Computed values

Al₆AsS₄ in Cmcm, orthorhombic by r²SCAN -> calculated energy band gap 0.00 eV
CsK₄LiBi₂ in P3m1, trigonal by r²SCAN -> ΔHf -0.46 eV/atom
Li₃MgMo₂Pd₁₈ in I4mm, tetragonal by SevenNet-0 (machine-learned potential) (remark: without LO-TO splitting) -> maximum zone-center phonon frequency (no LO-TO splitting) 306 1/cm
bromoform (CHBr3) in P63, at 4.5 GPa by LDA (remark: without LO-TO splitting) -> maximum zone-center phonon frequency (no LO-TO splitting) 3136 1/cm
Mg₂BeZn₂Te₅ in I4̄m2, tetragonal, uniaxially strained by -2.4% along [110] by PET-OMAD-S (machine-learned potential) -> average volume per atom 28.5 A^3/atom
Pt₂S₂SeTe in Cm, monoclinic by MS-PBEl (remark: doubtful: it includes the strain energy of another functional's geometry) -> ΔHf -0.28 eV/atom
Ba₃NiO₄ in R3̄c, rhombohedral by PBEsol+DMFT -> largest local d moment surviving at long times in the paramagnet 1.882 Bohr magnetons, largest equal-time local magnetic moment of any d shell 1.926 Bohr magnetons
CoPd2Ni2 in I4mm by HSE12 -> DOS within ~0.2 eV of EF 0.324 states/eV per atom, spin polarisation near the Fermi level -39.70 %, max. atomic spin moment ms 2.337 Bohr magnetons
BaBi₂Al₂O₇ in R32, rhombohedral, uniaxially strained by -2% along [0001] by M06-2X -> calculated lowest direct band-gap energy E_dir 7.536 eV
Hf₂FePtSb₂ in I4̄2d, tetragonal, (001) plane strained biaxially by +2.4%, remaining dimensions unchanged by r²SCAN -> mean in-plane stress σ∥ (positive = tensile) 7.576 GPa
HfZrCu₂Ga₂ in P6̄m2, hexagonal, +1% uniaxial deformation along [0001], cell otherwise fixed by r²SCAN -> DOS within ~0.4 eV of EF 0.624 states/eV per atom, E(ε) − E(0) 0.597 meV per atom, axial stress under uniaxial loading (tensile positive) 1.603 GPa
Fr2PdF6 in Fm-3m by HSE06 -> calculated lowest direct band-gap energy E_dir 4.764 eV, median of the energy distribution of optical transitions 13.02 eV
Cd₈GaSi in P1, triclinic by WC (remark: doubtful: it includes the strain energy of another functional's geometry) -> ΔHf 0.13 eV/atom
CoCuO₄ in I4₁md, tetragonal, keeping the IrCuO₄ lattice by PBEsol -> ⟨dNN⟩ 1.883 Å, average nearest-neighbor distance at the 6-coordinate Co site 1.894 Å
Ta2MoSi2C5 in P3m1, P3m1 order with 36% unlike pairs by PBEsol -> ΔHf 0.14 eV/atom
Ca₂Rh in Pnma, orthorhombic by HSE06 -> lowest optical-branch frequency at the BZ center (negative for an imaginary mode) 43.38 1/cm
Co₅Al₄Ge in P4/mmm, tetragonal by MACE-MPA-0 (machine-learned potential) -> ΔHf -0.50 eV/atom
AuAlTeSe in P4mm, at 4 GPa by r²SCAN -> calculated energy band gap 0.00 eV
SnGe₂C₃Si₂ in P1, triclinic, biaxial ε∥ = +1.2%, (001) plane by HSE06 -> calculated lowest direct band-gap energy E_dir 0.571 eV, E(ε) − E(0) 3.430 meV per atom, mean in-plane stress σ∥ (positive = tensile) 3.220 GPa
C₈H₆N₂S₆ in P2₁/c, monoclinic, at p = 2 GPa by r²SCAN+D3(BJ) -> electron effective mass m* 0.46 m_0
Ag₂HgGeSe₂Te₂ in P1, triclinic by HSE06 (remark: doubtful) -> calculated energy band gap 0.69 eV
Ta₅S₈ in C2/m, monoclinic, at p = 1.5 GPa by LDA -> DOS within ~0.4 eV of EF 0.360 states/eV per atom
Zr₃NiO in Cmcm, orthorhombic by EV93 -> DOS within ~0.2 eV of EF 0.707 states/eV per atom
LaYNi₂Ge₄ in Amm2, orthorhombic, biaxial ε∥ = -0.75%, (001) plane by r²SCAN -> lattice constant a 4.143 Å, b-axis length 4.186 Å, cell parameter along the c axis 16.87 Å, calculated density 7.215 g cm⁻³, ⟨dNN⟩ 2.543 Å, shortest center-to-vertex distance in the La coordination polyhedron 3.155 Å